{"formula": "a-InZnO (In:Zn = 1:5)", "case": "hydroxyl's O at interstitial H (charge +1)", "xc": "HSE06 ΔSCF on r2SCAN geometries", "remark": "a learned potential made the glass; without the cell's charged background, about 0.2 eV higher per unit of positive charge; most sites include a lasting rearrangement of the glass", "O 1s core-level shift (CLS) averaged over 8 sites and referenced to the mean O binding energy in the defect-free film [eV]": 1.81, "O 1s chemical shift with respect to the average O 1s binding energy in the defect-free film, lowest of 8 sites [eV]": 1.29, "highest of 8 site-resolved oxygen 1s binding-energy shifts, with the oxygen mean in the defect-free film taken as zero [eV]": 2.57}
{"formula": "Al (aluminium)", "sg": "#225", "case": "fully relaxed (110)[001] shear deformation", "xc": "DFT (PBEsol)", "remark": "past the first instability in r2SCAN", "shear stress based on instantaneous area at a shear strain γ of 21% [GPa]": 7.22, "shear stress based on instantaneous area at a shear strain γ of 24.5% [GPa]": 7.97, "shear stress based on instantaneous area at a shear strain γ of 28% [GPa]": 8.49, "shear stress based on instantaneous area at a shear strain γ of 31.5% [GPa]": 8.57, "shear stress based on instantaneous area at a shear strain γ of 33.2% [GPa]": 8.43, "shear stress based on instantaneous area at a shear strain γ of 35% [GPa]": 7.88}
{"formula": "aqueous half-reaction [MoF2(OH)2(H2O)2] + e⁻ ⇌ [MoF2(OH)2(H2O)2]⁻", "xc": "ωB97M-V/SMD//B3LYP-D4 with 12 explicit outer waters", "remark": "the method's mean absolute error on like measurements is 0.19 V", "standard reduction potential vs. SHE [V]": -0.29}
{"formula": "4H-carborundum", "sg": "#186", "case": "Cl replacing C, at a hexagonal (h) C lattice site, total spin moment 1 μB in the 0 charge state and 0 μB in the -1 charge state", "xc": "DFT (r2SCAN)", "remark": "this method missed its lab check", "(0/-) acceptor level above the valence band [eV]": 2.41, "(0/-) acceptor level below the conduction band [eV]": 0.20}
{"formula": "wurtzite GaN", "sg": "P63mc", "case": "Be migration by the interstitial mechanism, path: the lowest for long-range travel within one plane, charge +2", "xc": "DFT (PBEsol)", "remark": "a rival form or path lies close; not checked against measurements", "activation volume for migration (positive when the barrier increases with pressure) [Å³]": -0.4, "∂E_m/∂ε_biax in the (001) plane, tensile strain positive [meV/%]": 20, "min. dE_m/dε over orientations (uniaxial stress ∥ [100], tensile ε > 0) [meV/%]": 6, "highest change in migration barrier per unit tensile strain over all orientations, uniaxial stress along [100] [meV/%]": 8}
{"formula": "o-hafnium(IV) oxide", "sg": "#29", "case": "Si replacing Hf, defect charge +1, electron spin 1/2, point symmetry ~C1", "xc": "r2SCAN on HSE06 geometries", "remark": "the electron may be partly the host's own", "total hafnium spin population [electrons]": -0.01, "total oxygen spin population [electrons]": 1.03, "total silicon spin population [electrons]": -0.01}
{"formula": "the reaction CH3OH* → CH2OH* + H* on Mo(110) precovered with 10.7 F per nm²", "case": "1.12 nm² cell", "xc": "rev-vdW-DF2", "remark": "this method missed its lab check on clean surfaces' barriers; the layer rearranges into a higher form than its reference, and a lower one may exist; the layer has a lower arrangement that the search missed; the barrier may be too high, as the path starts above the reactants' lowest state; counts from the reactant's rearranged layer; the top may be too high, as its layer is in a higher form than the reactant's", "reverse E_a relative to isolated adsorbed products [eV]": 1.16}
{"formula": "c-elemental silicon", "case": "C interstitial defect adjacent to Sb on a lattice site, charge 0, spin 1/2, about Cs symmetry, nucleus: C with 3 Si at 1.77 to 1.80 Å, part of the defect, 1.77 Å from the atom with the most spin", "xc": "r2SCAN on HSE06 geometries", "remark": "rough, as it's sensitive to the k-mesh; in a test radical the isotropic part was over 25% off the all-electron value", "¹³C Fermi contact term a [MHz]": 7.07, "¹³C anisotropic hyperfine parameter b (A∥ = a + 2b) [MHz]": 1.58}
{"formula": "aqueous conversion of [TiO(C2H4NO2)(OH)2(H2O)]⁻ (distorted octahedral, singlet, ligand bound by 1 amine N and 1 carboxyl O) to [TiO(C2H4NO2)(OH)2]⁻ (square pyramidal, singlet, ligand bound by 1 amine N and 1 carboxyl O)", "case": "balanced by liquid water; ligand, in any protonation state: glycinate", "xc": "r2SCAN-D4/SMD//B3LYP-D4 with no outer waters", "remark": "not checked against measurements", "standard ΔG at 25 °C [kJ mol⁻¹]": -5.3}
{"formula": "the aqueous equilibrium [Cd(H2O)7]²⁺ + C2H7NO ⇌ [Cd(C2H7NO)(H2O)4]²⁺ + 3 H2O", "case": "ligand, in any protonation state: ethanolamine", "xc": "ωB97M-V/C-PCM//B3LYP-D4 with no outer waters", "remark": "the same calculation in ωB97M-V/SMD missed its lab check", "log10 of the stability constant at 25 °C": 8.6}
{"formula": "amorphous 2:2:1 indium-gallium-zinc oxide", "case": "Zn atom (bonded to 4 O at 1.90 to 2.13 Å), melt-quench model no. 5, without defects", "xc": "HSE06 on r2SCAN geometries", "remark": "such values missed their lab check; a learned potential made the glass", "⁶⁷Zn C_Q [MHz]": -36.2}
{"formula": "amorphous SiO2 with 4.1 OH per nm²", "case": "etch step (*O)3Si(OH) + H2O(g) → (*O)2Si(OH)2 + *OH (H2O breaking the Si-O back bond, with a neighbouring group of the surface as the proton's relay), at the Si that starts bonded to O at 1.59, O at 1.62, O at 1.64 and O at 1.65 Å, whose 1.65 Å bond breaks, 1.45 nm² cell", "xc": "r2SCAN+rVV10", "remark": "this method missed its lab check on barriers; a higher saddle may lie on the way; one patch of a glass that a learned potential made; one site of one small amorphous model; the surface is metastable, as it has a lower form", "activation energy from the adsorbed state [eV]": 1.48, "TS energy relative to isolated reactants [eV]": 0.76, "backward activation energy E_a,b [eV]": 1.56}
{"formula": "[Sb(C2H4NO2)(OH)3]- (solvent: water)", "case": "seesaw, singlet, ligand bound by 1 amine N; ligand, in any protonation state: glycinate", "xc": "ωB97M-V/SMD//B3LYP-D4 with no outer waters", "IAO-derived charge on the antimony atom [e]": 1.54, "intrinsic atomic orbital charge on the glycinate ligand [e]": -0.75, "mean IAO charge of the hydroxo ligands [e]": -0.60, "intrinsic atomic orbital (IAO) charge of the most positive hydrogen [e]": 0.384}
{"formula": "the gas-phase dissociative electron attachment e⁻ + Hf(NH2)(NMe2) → Hf(NH2) + NMe2⁻", "xc": "ωB97M-V//ωB97X-D3(BJ)", "remark": "not checked against measurements", "reaction threshold energy from thermochemistry at 0 K [eV]": 3.41}
{"formula": "cleavage of the Ga–O bond by aqueous F⁻ in the GaF2(H2O)-OGa(OH)2(H2O) cluster model of Ga2O3", "case": "explicit solvation by 3 further H2O, 1 mol dm⁻³ etchant, mechanism in which the metal first coordinates the new ligand", "xc": "PBE0-D3(BJ)/SMD//B3LYP-D4", "remark": "this method missed its lab check; the change with temperature is unreliable; the metal has fewer neighbors than in many solids, so may react far more easily than its film; the metal may hold too few waters; ωB97M-V's barriers on metals are below measured ones; forms with a further bridge, which can be much lower, were left out", "log10(k_Eyring/s⁻¹) per bond at 80 °C with 1 mol/L etchant": 8.9}
{"formula": "a-InGaO (In:Ga = 2:1)", "case": "In atom (neighbours O at 2.02, 2.09 and 2.16 Å; nearest metal In at 3.21 Å; 1.88 Å from the defect) with the most spin in its sphere at an O vacancy (charge +1; the missing O was bonded to 3 In; nearest metals In at 1.9 Å, In at 2.1 Å, In at 2.3 Å, In at 3.4 Å and In at 3.4 Å)", "xc": "HSE06 on r2SCAN geometries", "remark": "a learned potential made the glass; this form is never the stable one in HSE06", "integrated s spin density within the atom's PAW sphere [electrons]": 0.111, "p-orbital spin population in the atom's PAW sphere [electrons]": 0.076, "net spin of d character in the atom's projector augmented-wave sphere [electrons]": 0.007}
{"formula": "Ge(110) surface covered with adsorbed chlorine", "case": "reaction H(g) + Cl* → HCl(g) (abstraction by a radical) at a surface Ge atom, surface cell area 1.36 nm²", "xc": "transition-state theory on RPBE//r2SCAN+rVV10", "remark": "r2SCAN+rVV10 missed its lab check on barriers; includes the strain of a crowded layer", "decadic logarithm of the rate per available site in 1/s, from the gas phase over the barrier, at 1 Torr and 300 °C": 5.7}
{"formula": "polar orthorhombic Hf0.5Zr0.5O2 (space group 29) with cation-site Bi at 12.5% and compensating O vacancies on 3.12% of the O sublattice", "case": "cell relaxed to zero stress, single Hf14Zr14Bi4O62 SQS, all units switched together via the tetragonal structure", "xc": "DFT (LDA)", "remark": "the same calculation in r2SCAN+rVV10 missed its lab check; real films switch at far lower fields", "intrinsic E_c from the steepest slope of the path (forward) [MV/cm]": 9.2, "theoretical intrinsic coercivity from the steepest slope of the polarization-reversal path, backward [MV/cm]": 6.8}
{"formula": "interstitial H in amorphous In-Ga-Zn-O with an In:Ga:Zn atomic ratio of 4:2:3", "xc": "HSE06 (relaxed in HSE06)", "remark": "a learned potential made the glass; not checked against measurements; leaves out levels buried in the valence band; some of its traps are shallow in r2SCAN, and may ionise in a larger cell", "standard deviation over sites of the filled Kohn-Sham defect level (charge -1, as a hydroxyl beside two trapped electrons) [eV]": 0.35}
{"formula": "Al(N(CH3)2)Cp adsorbed on Al/Co-terminated CoAl(110)", "xc": "r2SCAN+rVV10//rev-vdW-DF2", "remark": "the same calculation in rev-vdW-DF2 missed its lab check; the slab's lower magnetic state isn't used", "formation energy referenced to solid Al and gas-phase CH4, NH3 and H2 [eV]": 5.13}
{"formula": "α-PbO2-structured TiO2 with 1 Ti replaced by In and 1 O replaced by Cl in a cell of 8 formula units", "case": "most stable arrangement identified, cell fully relaxed at 0 GPa", "xc": "r2SCAN+rVV10", "remark": "this method missed its lab check; these methods wrongly put other TiO2 phases below rutile; the α-PbO2-type cell's phonons weren't tested", "relative energy (rutile = 0) [meV per formula unit]": 25.1}
{"formula": "OH-terminated amorphous TiO2 (4.1 OH nm⁻²)", "case": "reaction O-H* + Ti(NMe2)4 → O-Ti(NMe2)3* + HNMe2 (Ti(NMe2)4 = tetrakis(dimethylamido)titanium), 1.46 nm² surface unit cell", "xc": "r2SCAN+rVV10", "remark": "one patch of a glass that a learned potential made", "Ti–O bond length of the newly formed bond in the product [Å]": 1.81}
{"formula": "wet-etch reaction in which aqueous F⁻ breaks the Si-Si bond of silicon modeled as a SiH(SiH3)2-SiH3 cluster", "case": "1 M etchant, +3 explicit H2O, direct reaction, no adduct formed", "xc": "DLPNO-CCSD(T)/CBS//B3LYP-D4 plus ωB97M-V/SMD solvation", "remark": "this method missed its lab check; the change with temperature is unreliable", "log10(k_Eyring/s⁻¹) per bond at 80 °C with 1 mol/L etchant": -7.7}
{"formula": "OH-terminated amorphous Ta2O5 (4.7 OH nm⁻²)", "case": "reaction C3H9OSi* + H2 → C3H10OSi + H* at a full inhibitor layer of (dimethylamino)trimethylsilane (bound by SiMe3(NMe2) + H* → SiC3H9* + C2H7N; 3.9 per nm²), 1.27 nm² surface unit cell", "xc": "r2SCAN+rVV10", "remark": "one patch of a glass that a learned potential made; the slab has a lower form", "H–Ta bond length of the newly formed bond in the product [Å]": 1.83}
{"formula": "clean TiN(100) surface", "case": "Cl atom (bonded to B, and to Ti of the surface; one of 3 alike) of intact adsorbed BCl3, θ = 0.86 nm⁻²", "xc": "r2SCAN ΔSCF on r2SCAN+rVV10 geometries", "remark": "not checked against measurements", "Cl 2p3/2 binding energy shift relative to Cl bonded to B in gas-phase BCl3 (work function of the adsorbate-free surface added) [eV]": -4.00, "initial-state part of BE(Cl 2p3/2) + Φ(adsorbate-free surface) − BE(2p3/2 of B-bonded Cl in BCl3 gas) [eV]": -1.53, "electronic relaxation part of the work-function-corrected chlorine 2p3/2 XPS shift vs. Cl attached to B in BCl3 vapour (Φ of the adsorbate-free surface added) [eV]": -2.47}
{"formula": "SiH2OH adsorbed on Ru(10-15)", "xc": "RPBE//rev-vdW-DF2", "remark": "the same calculation in rev-vdW-DF2 missed its lab check; a bond is so stretched that an adsorbate may be little more than its pieces; some starts fell apart, so it may be short-lived", "formation energy taking H2O(g), SiH4(g) and H2(g) as reference states [eV]": -2.42}
{"formula": "SiO2/GaN (polar faces)", "case": "Ga atom (bonded to 3 N at 1.89 to 2.00 Å and 1 O at 2.01 Å; 2.2 Å from the defect's centre; 0.4 Å into the GaN from the interface at the N face (000-1) of GaN) at interstitial H (charge +1; 2.5 Å into the GaN from the interface at the N face (000-1) of GaN) in a stack", "xc": "r2SCAN ΔSCF on HSE06 geometries", "remark": "atoms' shifts narrowly missed their lab check; one small model of the interface", "Ga 2p core-level shift relative to the mean binding energy inside defect-free GaN [eV]": 1.44}
{"formula": "wurtzite zinc monoxide", "case": "Cu replacing Zn, charge 0, spin 1/2, about Cs symmetry, nucleus: Zn with 4 O at 1.96 to 1.99 Å, 3.17 Å from the atom with the most spin", "xc": "PBEsol on HSE06 geometries", "remark": "not a gapped ground state in this method; its structure isn't quite that of the measured centre", "⁶⁷Zn electric quadrupole coupling e²qQ/h [MHz]": -4.45, "net spin within the atom's Voronoi cell [electrons]": 0.005}
{"formula": "OH-terminated amorphous Al2O3 (7.2 OH nm⁻²)", "case": "reaction Mo(C6H6)2 → Mo(C6H6)* + C6H6, 1.11 nm² surface unit cell", "xc": "r2SCAN+rVV10", "remark": "this method missed its lab check on barriers; a higher saddle may lie on the way; a lower path may exist; one patch of a glass that a learned potential made; the slab has a lower form", "activation barrier from the adsorbed state [eV]": 1.83}
{"formula": "amorphous InGaZnO4", "case": "O atom (bonded to 1 In, 1 Ga and 2 Zn; 3.50 Å from the defect) at an O vacancy holding one H (charge -1; as H on metal; the missing O was bonded to 1 Ga and 3 Zn; nearest metals Zn at 1.8 Å, Zn at 1.9 Å, Zn at 2.0 Å, Ga at 3.0 Å and In at 3.3 Å)", "xc": "DFT (r2SCAN)", "remark": "such values missed their lab check; a learned potential made the glass; it may ionize in a larger cell; metals trap two of the electrons, and in HSE06 such forms are almost never as stable as charge +1", "¹⁷O QCC (C_Q) [MHz]": -2.27, "EFG tensor asymmetry": 0.86}
{"formula": "the gas-phase reaction Zn(vinyl)Cl → ZnHCl + C2H2", "xc": "transition-state theory on ωB97M-V//PBE0-D3(BJ)", "remark": "not checked against measurements", "common logarithm of the unimolecular rate coefficient in the high-pressure limit (s⁻¹), 200 °C": -15.2, "common logarithm of the unimolecular rate coefficient in the high-pressure limit (s⁻¹), 300 °C": -10.1, "common logarithm of the unimolecular rate coefficient in the high-pressure limit (s⁻¹), 400 °C": -6.5}
{"formula": "Cu", "sg": "Fm-3m", "case": "Sb on Cu's site", "xc": "RPBE", "remark": "the same calculation in PBEsol missed its lab check", "defect relaxation volume [Å³]": 12.2, "biaxial strain coefficient of the formation energy, (111) plane, tensile strain positive [meV/%]": -124, "formation energy change per unit tensile strain under [100] uniaxial stress [meV/%]": -18}